Simulation summary

Task: estimate the SevenNet-0 (machine-learned potential) result for Ti2MgSrO6 [I4mm, no. 107].
Answer: volume 13.5 Å³ per atom

Task: estimate the PBEsol result for Au2Zr [I4/mmm, no. 139].
Answer: density of states within about 0.2 eV of the Fermi level 0.543 states/eV per atom and mean Fermi velocity 2.486 10⁵ m/s

Q: What does PBEsol give for GeSiN2O [Cm, no. 8] ((001) plane strained biaxially by -0.5%)?
A: The lattice constant a is 5.609 Å, the lattice constant b is 9.066 Å, the lattice constant c is 5.001 Å, the density is 3.781 g/cm³, the mean distance to the nearest neighbour is 1.709 Å and the shortest distance from Ge to its first shell of neighbours is 1.762 Å.

Task: estimate the revPBE result for Ni8CoFe2Cr [P4/mmm, no. 123] (remark: doubtful: it includes the strain energy of another functional's geometry).
Answer: formation energy -0.04 eV per atom

Task: estimate the PBE result for Mo3Ti2NbN6 [P3m1, no. 156].
Answer: volume 10.1 Å³ per atom

Q: What does PET-OMat-S (machine-learned potential) give for V5Hf3N8 [Pmm2, no. 25] (remark: without LO-TO splitting)?
A: The highest zone-center phonon is 687 cm⁻¹.

Task: estimate the r2SCAN result for Zr3Hf4N7 [R-3m, no. 166] ([0001]–[1-100] shear strain: +3%).
Answer: density of states within about 0.4 eV of the Fermi level 0.299 states/eV per atom, energy relative to the unstrained cell 6.547 meV/atom and shear stress 5.914 GPa

Q: What does LDA give for a 2D sheet of TiZrSe4 (+1% in-plane biaxial strain) (remark: doubtful)?
A: The density of states within about 0.2 eV of the Fermi level is 0.164 states/eV per atom.

Task: estimate the PET-OMat-S+D3(BJ) (machine-learned potential) result for InB5N3P3 [Amm2, no. 38].
Answer: formation energy 0.12 eV per atom

Q: What does r2SCAN give for Al3In2Sc2N7 [R3m, no. 160] ((0001) plane strained biaxially by -3%)?
A: The electron effective mass is 0.55 electron masses.

Task: estimate the PET-OMat-S (machine-learned potential) result for Sn4S7Se [R3m, no. 160] (under uniaxial strain of +1.2% in the [11-20] direction).
Answer: energy relative to the unstrained cell 0.698 meV/atom and uniaxial stress, positive in tension 0.741 GPa

Task: estimate the PET-OMat-S (machine-learned potential) result for Si3C2Ge [Pmm2] (-0.8% biaxial strain in the (010) plane).
Answer: energy relative to the unstrained cell 0.127 meV/atom and mean in-plane stress, positive in tension 0.308 GPa

Task: estimate the PBEsol result for Sn2Au3Ag3 [Pm, no. 6].
Answer: mean distance from the Au site to its 12 nearest neighbours 2.958 Å

Task: estimate the LDA result for SnWS4 [P-6m2, no. 187].
Answer: formation energy -0.53 eV per atom

Task: estimate the PBE+D3(BJ) result for monoclinic lithium metaborate (under uniaxial strain of -2.25% in the [001] direction).
Answer: electron effective mass 0.63 electron masses

Q: What does SevenNet-0 (machine-learned potential) give for In2ScAlN4 [P3m1]?
A: The lowest optical phonon at the zone centre (negative if imaginary) is 62.04 cm⁻¹.

Q: What does r2SCAN give for NiPd [P-3m1, no. 164]?
A: The density of states within about 0.2 eV of the Fermi level is 1.524 states/eV per atom, the mean Fermi velocity is 2.376 10⁵ m/s, the spin polarisation near the Fermi level is -77.51 % and the largest spin moment on one atom is 0.869 μB.

Q: What does PET-OMat-S (machine-learned potential) give for Al4GaAs5 [R3m, no. 160]?
A: The elastic Debye temperature is 369.1 K.

Q: What does SCAN give for B2 RuZr [Pm-3m, no. 221]?
A: The bulk modulus is 196 GPa.

Task: estimate the r2SCAN+rVV10 result for tin monoxide [Cmc2_1, no. 36] (remark: doubtful: it includes the strain energy of another functional's geometry).
Answer: formation energy -1.33 eV per atom
Experimentally, SnO (P4/nmm) has a formation enthalpy of -1.481 eV/atom (298 K).

Q: What does MACE-MPA-0 (machine-learned potential) give for ScLa5O9 [Cm, no. 8]?
A: The volume is 16.2 Å³ per atom.

Q: What does MACE-MPA-0 (machine-learned potential) give for Ta2ScLuO8 [P2, no. 3] ((001) plane strained biaxially by +1.6%)?
A: The energy relative to the unstrained cell is 5.044 meV/atom and the mean in-plane stress, positive in tension is 4.019 GPa.

Task: estimate the PBE result for sudburyite (palladium antimonide) (P = 4 GPa).
Answer: density of states within about 0.2 eV of the Fermi level 0.461 states/eV per atom and mean Fermi velocity 7.697 10⁵ m/s

Q: What does rSCAN give for SnCoAu2 [Fm-3m, no. 225]?
A: The volume is 17.6 Å³ per atom.